Simulation summary

formula & case & method & remark & shift of the electron barrier (doped less clean) [eV] \\
\hline
Ge_Si at the CoSi₂/Si(001) interface with 0.5 ML Co & 1.69×10¹⁴ per cm² & DFT-HSE06 & an idealized interface; the same calculation in r2SCAN failed its lab check & -0.01 \\
In substituting for Si at the NiSi(212)/Si(001) interface & 1.69×10¹⁴ per cm² & DFT-r2SCAN & an idealized interface; this method failed its lab check & -0.04 \\
aluminum replacing germanium or silicon at the interface of PtSi(110) on Si₀.₅Ge₀.₅(111) & 0.63×10¹⁴ per cm² & DFT-r2SCAN & the Fermi level reaches a band edge; an idealized interface; this method failed its lab check & -0.01 \\
B in place of Si at the interface of Ti3SiC2(0001) on 4H-SiC(0001) & 3.05×10¹⁴ per cm² & DFT-HSE06 & a lone dopant may differ; an idealized interface; the same calculation in r2SCAN failed its lab check on Si and Ge & -0.08 \\